compound & space group & case & functional & remark & result \\
\hline
ZrPtCuAl(110) slab & F$\bar{4}$3m, No. 216 & slab thickness = 6.7 Å & DFT-PBEsol & - & work function 4.2 eV \\
CuAl$_4$(110) slab & I4/mmm, No. 139 & slab thickness = 4.0 Å & DFT (LDA) & - & work function 4.6 eV \\
MnFe2PtNi2 & P4mm & - & DFT-PBEsol & not the ground state & elastic constant C13 160.8 GPa; elastic constant C33 290.1 GPa; elastic constant C44 124.2 GPa; largest spin moment on one atom 3.269 μB; Poisson's ratio (Hill average) 0.290; longitudinal speed of sound in a polycrystal 5.307 km/s \\
TiPt$_3$Te$_8$ & P$\bar{3}$m1, No. 164 & neutral Te vacancy defect (site 1 of 4), supercell of 36 atoms & optPBE-vdW & - & density of states within about 0.4 eV of the Fermi level 0.522 states/eV per atom \\